{"compound": "otherwise H-passivated 4H-SiC(000-1) surface with bilayer-high steps", "system": "reaction SiH3Cl(g) → SiH3* + Cl* (dissociative adsorption; SiH3 goes to the C atom and Cl to the Si atom) at an atom of a step's edge and a top atom bonded to it (bare Si and bare C), 2.62 nm² cell", "method": "r2SCAN+rVV10", "new Si-C bond length in the product [angstrom]": 1.87, "new Cl-Si bond length in the product [angstrom]": 2.12}